Calculated properties

| Crystal | Symmetry | Case | Functional | Remark | Result |
|---|---|---|---|---|---|
| orthorhombic NiIrLa | Imma | - | MACE-MPA-0 (machine-learned potential) | - | average volume per atom 18.0 Å³/atom |
| CuPt-ordered Ga$_{2}$PAs | - | - | r²SCAN | - | a 3.929 Å; c-axis lattice parameter 19.26 Å; crystal density 4.748 g cm⁻³; nearest-neighbor distance averaged over all atoms 2.384 Å |
| trigonal AlIn$_{2}$NSb$_{2}$ | P3m1 | under an applied pressure of 6 GPa | PET-OMat-S (machine-learned potential) | - | average volume per atom 24.1 Å³/atom |
| MnSiO3 | R-3 | - | vdW-DF2 | doubtful | hole effective mass (harmonic mean over directions) 4.487 m_e |
| tetragonal Ag$_{4}$TeSe | P4mm | - | r²SCAN+D3(BJ) | without LO-TO splitting | highest phonon wavenumber at q = 0 (without LO–TO splitting) 224 1/cm |
| CaSnN2O8 | #12 | - | HSE | without LO-TO splitting | highest phonon wavenumber at q = 0 (without LO–TO splitting) 1177 1/cm |
| trigonal SnHf$_{2}$S$_{2}$Se$_{4}$ | P3m1 | (0001) biaxial strain, ε = +1.5% | rVV10 | without LO-TO splitting | highest phonon wavenumber at q = 0 (without LO–TO splitting) 297 1/cm |
| tetragonal Ga$_{2}$CuTi | P4/mmm | - | r²SCAN | - | average volume per atom 14.3 Å³/atom |